First-principles data

We ran PBEsol ΔSCF on r²SCAN+rVV10 geometries on a C atom (in CH3Al; bonded to 3 H and Al) of the adsorbed product of the step O-H* + O-AlMe2* → (O)2AlMe* + CH4 (earlier: AlMe3 monomer binds at O-H and loses Me as CH4) on amorphous SiO2 with 4.1 OH per nm² (coverage 0.69 per nm²) (remark: not checked against measurements; one small patch, and a learned potential made the glass; the surface is metastable, as it has a lower form; the product may have lower forms) and found that its C 1s binding energy shift relative to C bonded to 3 H and Al in gas-phase trimethylaluminum is 0.68 eV.